Simulation summary

amorphous InGaZnO4 (cooled at 270 K/ps), O atom (neighbours Ga at 1.90 Å (which has 5 O), Ga at 2.00 Å (5 O), In at 2.16 Å (4 O); 3.54 Å from the defect) at an O vacancy with one H 3.7 Å away (charge 0; as H on metal; the missing O was bonded to 2 In and 1 Ga; the metals nearest to the vacant site are In at 2.0 Å, Zn at 2.2 Å, Zn at 2.6 Å, Zn at 2.7 Å and Ga at 2.9 Å) by LAK on r²SCAN geometries (remark: a learned potential made the glass; it may ionize in a larger cell) -> net s spin on the atom (in its PAW sphere) 0.008 electrons, net p spin on the atom (in its PAW sphere) 0.058 electrons